Computed values

[rev-vdW-DF2//r2SCAN+rVV10] amorphous Al₂O₃ surface with an OH density of 7.2 nm⁻², reaction [C4H9O3P]H* + MoCl5 → [C4H9O3P]MoCl4* + HCl at a full inhibitor layer of butylphosphonic acid (bound by BuPO3H2 + OH* → PC4H10O3* + H2O; 5.4 per nm²), less one molecule per cell,, 1.11 nm² cell (remark: not checked against measurements; from a constrained structure, not a true saddle; one patch of a glass that a learned potential made; the reference layer relaxed to a lower form; the slab has a lower form; the true top may be higher): E_TS relative to the separated reactants = -0.59 eV, activation energy from the adsorbed state = 0.62 eV
[ωB97M-V//r2SCAN+rVV10] amorphous Si₃N₄ film surface with NH₂ and NH site densities of 4.3 and 4.3 nm⁻², respectively, reaction N-[C3H7Cl2Si]* + Hf(NMe2)4 → N-Hf(NMe2)3* + [C3H7Cl2Si]NMe2 (Hf(NMe2)4 = tetrakis(dimethylamido)hafnium) at a full inhibitor layer of trichloro(propyl)silane (bound by Si(nPr)Cl3 + H* → SiC3H7Cl2* + HCl; 2.6 per nm²), 1.16 nm² cell (remark: not checked against measurements; from a constrained structure, not a true saddle; its edge-sharing tetrahedra may be unusually reactive; one patch of a glass that a learned potential made; the slab has a lower form): E_TS relative to the separated reactants = 4.61 eV, activation energy from the adsorbed state = 5.55 eV
[r2SCAN+rVV10] bare Ru(0001), reaction Ru(EtCp)2 → C14H17Ru* + H* (by C-H scission; Ru(EtCp)2 = bis(ethylcyclopentadienyl)ruthenium) at a full inhibitor layer of chlorotrimethylsilane (bound by SiMe3Cl → SiC3H8Cl* + ½ H2; 1.9 per nm²), 1.57 nm² cell (remark: not checked against measurements; an unconfirmed saddle; other bonds change too; the inhibitors move aside, over an unknown barrier): E_TS relative to the separated reactants = -1.83 eV, increase in TS energy caused by the inhibitor, relative to the uninhibited surface, each at its best site = 0.46 eV
[ωB97M-V//r2SCAN+rVV10] amorphous SiO2 with 4.1 OH per nm², reaction O-H* + HfI4 → O-HfI3* + HI at a full inhibitor layer of bis(dimethylamino)dimethylsilane (bound by SiMe2(NMe2)2 + H* → SiC4H12N* + C2H7N; 2.1 per nm²), 1.45 nm² cell (remark: not checked against measurements; one patch of a glass that a learned potential made; the slab has a lower form): E_TS relative to the separated reactants = -0.37 eV, activation energy from the adsorbed state = 0.76 eV, increase in TS energy caused by the inhibitor, relative to the uninhibited surface, each at its best site = 0.46 eV, final-state energy with products adsorbed, relative to reactants at infinite separation = -0.61 eV, reaction energy from the separated reactants to the separated products = -0.90 eV
[r2SCAN+rVV10] amorphous HfO₂ surface with an OH density of 6.7 nm⁻², reaction [C2H5O]* + Hf(NMe2)4 → NMe2* + [C2H5O]Hf(NMe2)3 (Hf(NMe2)4 = tetrakis(dimethylamido)hafnium) at a full inhibitor layer of ethanol (bound by EtOH + OH* → C2H5O* + H2O; 5.9 per nm²), less one molecule per cell,, 1.19 nm² cell (remark: not checked against measurements; a higher saddle may lie on the way; an unconfirmed saddle; one patch of a glass that a learned potential made): E_TS relative to the separated reactants = 1.11 eV, activation energy from the adsorbed state = 1.95 eV
[rev-vdW-DF2//r2SCAN+rVV10] clean tungsten (110) surface, reaction Mo(NtBu)2(NMe2)2 → Mo(NtBu)2(NMe2)* + NMe2* (Mo(NtBu)2(NMe2)2 = bis(tert-butylimido)bis(dimethylamido)molybdenum) at a full inhibitor layer of butanethiol (bound by BuSH → C4H9* + S* + ½ H2; 2.7 per nm²), 1.48 nm² cell (remark: not checked against measurements; an unconfirmed saddle; the inhibitors move aside, over an unknown barrier): E_TS relative to the separated reactants = 1.03 eV, activation energy from the adsorbed state = 1.77 eV, increase in TS energy caused by the inhibitor, relative to the uninhibited surface, each at its best site = 5.78 eV
[RPBE//r2SCAN+rVV10] clean (100) surface of TiN, reaction H2 → H* + H* (with one H going to the surface's N), 1.16 nm² cell (remark: r2SCAN+rVV10 missed its lab check on barriers): E_TS relative to the separated reactants = 1.02 eV
[optB88-vdW//r2SCAN+rVV10] clean copper (111) surface, reaction HfCp(NMe2)3 → C11H22HfN3* + H* (by C-H scission; HfCp(NMe2)3 = (cyclopentadienyl)tris(dimethylamido)hafnium) at a full inhibitor layer of 3-hexyne (bound by hexyne → C6H9* + ½ H2; 2.7 per nm²), 1.48 nm² cell (remark: not checked against measurements; an unconfirmed saddle; the inhibitors move aside, over an unknown barrier): E_TS relative to the separated reactants = 0.74 eV, activation energy from the adsorbed state = 1.82 eV, increase in TS energy caused by the inhibitor, relative to the uninhibited surface, each at its best site = 1.27 eV
[ωB97M-V//r2SCAN+rVV10] hydroxylated monoclinic ZrO2(-111), with 4.5 bridging OH per nm², reaction HfCp2Me2 → Hf(C5H5)2Me* + Me* (HfCp2Me2 = bis(cyclopentadienyl)dimethylhafnium), 1.33 nm² cell (remark: r2SCAN+rVV10 missed its lab check on barriers; a lower path may exist): E_TS relative to the separated reactants = -0.57 eV
[rev-vdW-DF2//r2SCAN+rVV10] clean platinum (111) surface, reaction Hf(NMe2)4 → C8H23HfN4* + H* (by C-H scission; Hf(NMe2)4 = tetrakis(dimethylamido)hafnium) at a full inhibitor layer of butanethiol (bound by BuSH → C4H9S* + ½ H2; 5.4 per nm²), less one molecule per cell,, 1.67 nm² cell (remark: not checked against measurements; an unconfirmed saddle): E_TS relative to the separated reactants = 1.28 eV, activation energy from the adsorbed state = 1.97 eV, increase in TS energy caused by the inhibitor, relative to the uninhibited surface, each at its best site = 4.04 eV
[optB88-vdW//r2SCAN+rVV10] clean cobalt (0001) surface, reaction Hf(NMe2)4 → Hf(NMe2)3* + NMe2* (Hf(NMe2)4 = tetrakis(dimethylamido)hafnium) at a full inhibitor layer of ethanol (bound by EtOH → C2H5O* + ½ H2; 5.4 per nm²), less one molecule per cell,, 1.47 nm² cell (remark: not checked against measurements; an unconfirmed saddle; the reference layer relaxed to a lower form): E_TS relative to the separated reactants = 1.43 eV, activation energy from the adsorbed state = 2.26 eV